LAK on r²SCAN geometries run on amorphous In-Zn oxide (In:Zn = 2:1), In atom (bonded to 5 O; 2.87 Å from the defect) at interstitial H (charge -1; as H on metal; nearest metals Zn at 1.6 Å, Zn at 1.7 Å, In at 2.9 Å, In at 3.3 Å and Zn at 3.6 Å) (remark: such values missed their lab check, which had only other elements; a learned potential made the glass; usually not the lowest form at this charge; includes a lasting rearrangement of the glass) finished: nuclear quadrupole interaction constant C_Q(¹¹⁵In) = 229 MHz